Calculated properties

compound & functional & remark & result & observed \\
\hline
hexagonal BaAgP(10$\bar{1}$0)/half-Heusler DyNiSb(100) interface & r2SCAN+rVV10 & - & work of separation per unit area 1.43 J m⁻²; closest atomic contact across the interface 2.31 Å; interface dipole potential -0.212 eV & - \\
hcp Lu(10$\bar{1}$1)/hexagonal Ti$_3$Se$_4$(10$\bar{1}$0) interface & r2SCAN+rVV10 & - & work of separation per unit area 2.17 J m⁻²; closest atomic contact across the interface 2.69 Å; Φ(Lu) − Φ(Ti$_3$Se$_4$) -1.17 eV & - \\
tetragonal BaCu$_2$O$_2$(112)/cubic Si(111) interface & r2SCAN+rVV10 & - & work of separation per unit area 2.84 J m⁻²; closest atomic contact across the interface 1.67 Å; interface dipole potential -1.27 eV & - \\
orthorhombic LaRh(010)/fluorite-type NiSi$_2$(110) interface & r2SCAN+rVV10 & - & work of separation per unit area 2.28 J m⁻²; closest atomic contact across the interface 2.46 Å; Φ(LaRh) − Φ(NiSi$_2$) -2.04 eV & - \\
Pm-3m AuZn(110) on Pm-3m RbHgF3(110) & r2SCAN+rVV10 & this method failed a lab check: work of separation & work of separation per unit area 1.50 J m⁻² & - \\
Fm-3m Li2Te(111) on P41212 TeO2(100) & r2SCAN+rVV10 & - & work of separation per unit area 1.08 J m⁻²; closest atomic contact across the interface 1.87 Å; interface dipole potential 0.101 eV & - \\
P63/mmc Ta3AlC2(0001) on P42/nmc HfO2(101) & r2SCAN+rVV10 & this method failed a lab check: work of separation & work of separation per unit area 2.19 J m⁻² & - \\
trigonal La$_2$O$_3$(0001)/hexagonal Si$_3$N$_4$(0001) interface & r2SCAN+rVV10 & - & work of separation per unit area 3.20 J m⁻²; closest atomic contact across the interface 1.68 Å; interface dipole potential -2.21 eV & - \\
hexagonal Ru(0001)/cubic SrPd$_2$(111) interface & r2SCAN+rVV10 & - & work of separation per unit area 2.72 J m⁻²; closest atomic contact across the interface 2.71 Å; Φ(Ru) − Φ(SrPd$_2$) 2.12 eV & - \\
tetragonal Cu$_2$HgSiTe$_4$(110)/zircon-type CaCrO$_4$(101) interface & r2SCAN+rVV10 & - & work of separation per unit area 0.372 J m⁻²; closest atomic contact across the interface 1.96 Å; interface dipole potential 1.43 eV & - \\
hexagonal SrCuAs(10$\bar{1}$2)/cubic ScF$_3$(110) interface & r2SCAN+rVV10 & - & work of separation per unit area 1.11 J m⁻²; closest atomic contact across the interface 2.42 Å; interface dipole potential -2.00 eV & - \\
R-3c Ga2O3(01-12) on R-3 ZnPtF6(01-12) & r2SCAN+rVV10 & - & work of separation per unit area 1.01 J m⁻²; closest atomic contact across the interface 1.88 Å; interface dipole potential -2.29 eV & - \\
tetragonal Hf$_3$Si$_2$(111)/rhombohedral Ti$_5$Al$_2$C$_3$(0001) interface & r2SCAN+rVV10 & - & work of separation per unit area 3.71 J m⁻²; closest atomic contact across the interface 2.41 Å; Φ(Hf$_3$Si$_2$) − Φ(Ti$_5$Al$_2$C$_3$) -0.222 eV & - \\
α-Pt$_2$Si(101)/cubic LaNi$_2$(110) interface & r2SCAN+rVV10 & - & work of separation per unit area 3.36 J m⁻²; closest atomic contact across the interface 2.26 Å; Φ(Pt$_2$Si) − Φ(LaNi$_2$) 2.12 eV & - \\
AlB2-type ThNi$_2$(10$\bar{1}$1)/β-Mo$_2$N(100) interface & r2SCAN+rVV10 & - & work of separation per unit area 3.30 J m⁻²; closest atomic contact across the interface 1.90 Å; Φ(ThNi$_2$) − Φ(Mo$_2$N) -0.725 eV & - \\
cubic SiGe(110)/cubic RuS$_2$(100) interface & r2SCAN+rVV10 & - & work of separation per unit area 1.93 J m⁻²; closest atomic contact across the interface 2.20 Å; interface dipole potential 0.391 eV & - \\
P-3m1 CaZn2P2(0001) on P21/c La2Si2O7(001) & r2SCAN+rVV10 & - & work of separation per unit area 0.784 J m⁻²; closest atomic contact across the interface 1.98 Å; interface dipole potential 0.281 eV & - \\
Fm-3m HgF2(100) on Fm-3m YN(100) & r2SCAN+rVV10 & - & work of separation per unit area 2.15 J m⁻²; closest atomic contact across the interface 2.15 Å; interface dipole potential 3.34 eV & - \\
hexagonal CdS(11$\bar{2}$0)/orthorhombic Al$_2$TiO$_5$(011) interface & r2SCAN+rVV10 & - & work of separation per unit area 0.381 J m⁻²; closest atomic contact across the interface 2.33 Å; interface dipole potential 0.819 eV & - \\
tetragonal Nb$_3$B$_2$(100)/fcc Cu(100) interface, fit 4 & r2SCAN+rVV10 & - & work of separation per unit area 3.77 J m⁻²; closest atomic contact across the interface 2.04 Å; Φ(Nb$_3$B$_2$) − Φ(Cu) -0.572 eV & - \\
cubic Sc$_3$InN(111)/trigonal La$_2$O$_3$(0001) interface & r2SCAN+rVV10 & this method failed a lab check: work of separation & work of separation per unit area 2.35 J m⁻² & - \\
I-42d AgGaS2(101) on Fm-3m Na2Te(111) & r2SCAN+rVV10 & - & work of separation per unit area 0.506 J m⁻²; closest atomic contact across the interface 2.64 Å; interface dipole potential 1.49 eV & - \\
tetragonal Fe$_2$B(001)/β-Mn-type Mo$_3$Al$_2$C(100) interface & r2SCAN+rVV10 & - & work of separation per unit area 4.54 J m⁻²; closest atomic contact across the interface 1.55 Å; Φ(Fe$_2$B) − Φ(Mo$_3$Al$_2$C) 0.966 eV & - \\
trigonal La$_2$O$_3$(0001)/tetragonal Ba$_2$HfS$_4$(001) interface & r2SCAN+rVV10 & - & work of separation per unit area 0.723 J m⁻²; closest atomic contact across the interface 2.58 Å; interface dipole potential 0.294 eV & - \\
W(110) on Ti-ended Ti2SnC(0001) (211 MAX structure) & r2SCAN+rVV10 & - & interface separation energy 5.08 J m⁻²; metal–substrate work of adhesion W$_a$ (not exceeding 2σ_metal) 5.08 J m⁻²; Young's contact angle 72.7 degrees; interlayer distance at the interface 2.39 Å & - \\
Au(111) on TiO2(101) (rutile structure) & r2SCAN+rVV10 & this method failed a lab check: a work of adhesion's change between two substrates & interface separation energy 0.640 J m⁻²; metal–substrate work of adhesion W$_a$ (not exceeding 2σ_metal) 0.638 J m⁻²; Young's contact angle 119 degrees & Au on TiO2: work of adhesion 0.54 J/m² ((110) face, solid metal particles, ultrahigh vacuum, GISAXS particle shape) \\
hexagonal NiSb(10$\bar{1}$1)/monoclinic Cu$_2$SiSe$_3$(010) interface & r2SCAN+rVV10 & this method failed a lab check: work of separation & work of separation per unit area 1.29 J m⁻² & - \\
orthorhombic BaTiO$_3$(100)/cubic PbS(100) interface & r2SCAN+rVV10 & - & work of separation per unit area 1.39 J m⁻²; closest atomic contact across the interface 2.53 Å; interface dipole potential 0.367 eV & - \\
proustite Ag$_3$AsS$_3$(11$\bar{2}$0)/cubic InP(100) interface & r2SCAN+rVV10 & - & work of separation per unit area 1.02 J m⁻²; closest atomic contact across the interface 2.36 Å; interface dipole potential 0.477 eV & - \\
Pd(001)/MgAl$_2$O$_4$(001) (spinel type) interface & r2SCAN+rVV10 & this method failed a lab check: a work of adhesion's change between two substrates & interface separation energy 1.04 J m⁻²; metal–substrate work of adhesion W$_a$ (not exceeding 2σ_metal) 1.04 J m⁻²; Young's contact angle 120 degrees & - \\
hexagonal Nd$_2$O$_3$(0001)/trigonal La$_2$O$_3$(0001) interface, fit 2 & r2SCAN+rVV10 & - & work of separation per unit area 2.22 J m⁻²; closest atomic contact across the interface 2.38 Å; interface dipole potential 0.124 eV & - \\
α-Th(111)/hexagonal Nb$_4$AlC$_3$(0001) interface & r2SCAN+rVV10 & - & work of separation per unit area 3.20 J m⁻²; closest atomic contact across the interface 2.89 Å; Φ(Th) − Φ(Nb$_4$AlC$_3$) -1.01 eV & - \\